Y6Rh2Al (space group No. 71) by r²SCAN → average Bader volume of Y 21.2 Å3, average Bader volume of Rh 31.8 Å3, average Bader volume of Al 40.8 Å3
BaAgSn2Se6 (space group No. 15) by r²SCAN+rVV10 → average Bader volume of Ag 19.6 Å3, average Bader volume of Ba 29.1 Å3, average Bader volume of Sn 19.8 Å3, average Bader volume of Se 34.1 Å3
Yb5Ge4 (space group No. 62) by r²SCAN → average Bader volume of Yb 17.7 Å3, average Bader volume of Ge 31.7 Å3
KPuP2S7 (space group P21/c) by r²SCAN → average Bader volume of K 22.8 Å3, average Bader volume of Pu 20.5 Å3, average Bader volume of P 10.0 Å3, average Bader volume of S 30.1 Å3
Yb3Rh2H12 (space group No. 164) by r²SCAN → average Bader volume of Yb 15.7 Å3, average Bader volume of Rh 16.6 Å3, average Bader volume of H 7.0 Å3
La2Ir2Ge (space group C2/c) by r²SCAN → average Bader volume of La 21.3 Å3, average Bader volume of Ir 23.8 Å3, average Bader volume of Ge 20.3 Å3
Sr2ZnAl7 (space group No. 115) by r²SCAN → average Bader volume of Sr 19.6 Å3, average Bader volume of Zn 22.9 Å3, average Bader volume of Al 22.3 Å3
EuCr2B6 (space group No. 71) by r²SCAN → average Bader volume of Eu 15.5 Å3, average Bader volume of Cr 8.7 Å3, average Bader volume of B 8.5 Å3
MgRu2Al10 (space group Cmcm) by r²SCAN → average Bader volume of Mg 6.6 Å3, average Bader volume of Ru 39.9 Å3, average Bader volume of Al 12.0 Å3
Rb2K2HgP2 (space group No. 166) by r²SCAN+rVV10 → average Bader volume of Rb 32.7 Å3, average Bader volume of K 25.8 Å3, average Bader volume of Hg 42.7 Å3, average Bader volume of P 46.9 Å3
CsTlCuCl4 (space group No. 11) by r²SCAN+U+rVV10 → average Bader volume of Cs 37.7 Å3, average Bader volume of Tl 29.8 Å3, average Bader volume of Cu 12.2 Å3, average Bader volume of Cl 31.0 Å3
C7H9ClN4O (space group No. 2) by r²SCAN+rVV10 → average Bader volume of C 7.6 Å3, average Bader volume of H 4.7 Å3, average Bader volume of O 17.0 Å3, average Bader volume of N 13.8 Å3, average Bader volume of Cl 34.8 Å3
Ce2Re2Si2C (space group No. 12) by r²SCAN → average Bader volume of Ce 19.9 Å3, average Bader volume of Re 19.8 Å3, average Bader volume of Si 17.9 Å3, average Bader volume of C 12.3 Å3
C12H24CoN18O10 (space group No. 2) by r²SCAN+rVV10 → average Bader volume of Co 8.8 Å3, average Bader volume of C 5.9 Å3, average Bader volume of O 18.7 Å3, average Bader volume of N 16.5 Å3, average Bader volume of H 1.9 Å3
AgPd2S3 (space group No. 164) by r²SCAN → average Bader volume of Ag 19.3 Å3, average Bader volume of Pd 15.5 Å3, average Bader volume of S 20.1 Å3
PdN2O2 (space group No. 166) by r²SCAN+rVV10 → average Bader volume of Pd 11.8 Å3, average Bader volume of N 14.8 Å3, average Bader volume of O 12.3 Å3
potassium thiogallate (space group No. 15) by r²SCAN → average Bader volume of K 21.4 Å3, average Bader volume of Ga 12.4 Å3, average Bader volume of S 32.9 Å3
Sr2CuAu3Ge4 (space group No. 115) by r²SCAN → average Bader volume of Sr 18.6 Å3, average Bader volume of Cu 16.3 Å3, average Bader volume of Au 25.5 Å3, average Bader volume of Ge 19.6 Å3
Ba2ZnV2O8 (space group No. 14) by r²SCAN → average Bader volume of Ba 23.7 Å3, average Bader volume of Zn 10.6 Å3, average Bader volume of V 7.5 Å3, average Bader volume of O 15.6 Å3
SrHgF6 (space group No. 166) by r²SCAN → average Bader volume of Sr 16.7 Å3, average Bader volume of Hg 14.5 Å3, average Bader volume of F 13.6 Å3
Hf2TiNi3PdAs4 (space group No. 6) by r²SCAN → average Bader volume of Hf 13.4 Å3, average Bader volume of Ti 10.4 Å3, average Bader volume of Ni 13.0 Å3, average Bader volume of Pd 18.0 Å3, average Bader volume of As 20.3 Å3
Ba2HoCu3O7 (space group Pmmm) by r²SCAN → average Bader volume of Ba 21.7 Å3, average Bader volume of Ho 12.4 Å3, average Bader volume of Cu 10.3 Å3, average Bader volume of O 12.0 Å3
TiPd4In3 (space group No. 123) by r²SCAN → average Bader volume of Ti 10.3 Å3, average Bader volume of Pd 19.0 Å3, average Bader volume of In 16.5 Å3
K2HgThI6 (space group R3) by r²SCAN+rVV10 → average Bader volume of K 22.8 Å3, average Bader volume of Hg 47.5 Å3, average Bader volume of Th 22.9 Å3, average Bader volume of I 56.8 Å3
Ta3Nb4Zn (space group P4/mmm) by r²SCAN → average Bader volume of Ta 18.7 Å3, average Bader volume of Nb 17.0 Å3, average Bader volume of Zn 15.6 Å3
Rh4Sn3P (space group Pm) by r²SCAN → average Bader volume of Rh 17.7 Å3, average Bader volume of Sn 17.8 Å3, average Bader volume of P 15.2 Å3
Eu2RuH6 (space group No. 225) by r²SCAN → average Bader volume of Eu 19.4 Å3, average Bader volume of Ru 16.3 Å3, average Bader volume of H 8.2 Å3
ZrPdPt2 (space group No. 123) by r²SCAN → average Bader volume of Zr 11.8 Å3, average Bader volume of Pd 15.7 Å3, average Bader volume of Pt 18.6 Å3
Hf8C4N (space group No. 166) by r²SCAN → average Bader volume of Hf 15.7 Å3, average Bader volume of C 14.1 Å3, average Bader volume of N 12.8 Å3
In10IrS10 (space group No. 55) by r²SCAN+rVV10 → average Bader volume of In 20.5 Å3, average Bader volume of Ir 26.2 Å3, average Bader volume of S 28.2 Å3
SrY2IrO6 (space group No. 14) by r²SCAN → average Bader volume of Y 13.1 Å3, average Bader volume of Sr 16.4 Å3, average Bader volume of Ir 12.7 Å3, average Bader volume of O 13.7 Å3
RbAcSiS4 (space group No. 11) by r²SCAN+rVV10 → average Bader volume of Rb 28.3 Å3, average Bader volume of Ac 24.1 Å3, average Bader volume of Si 5.5 Å3, average Bader volume of S 33.4 Å3